We ran r2SCAN with HSE06 band edges on a Ge-site vacancy (V(Ge)) in Mg2GeO4 (space group Pnma, orthorhombic) (at the chemical potential limit most favorable to the defect) (remark: further charges may be stable) and found that its formation energy with Fermi level in mid gap is 6.33 eV.
When Sb on Sn's site in In4Sn3O12 (space group P1) (site 1a at 0.4 0.69 0.86, in the growth that favours it most) is calculated with r2SCAN with HSE06 band edges (remark: further charges may be stable; Its formation energy is below zero at every Fermi level, so either the crystal takes up this defect in bulk, or a competing phase that would limit it isn't listed), the formation energy with Fermi level in mid gap is -2.09 eV.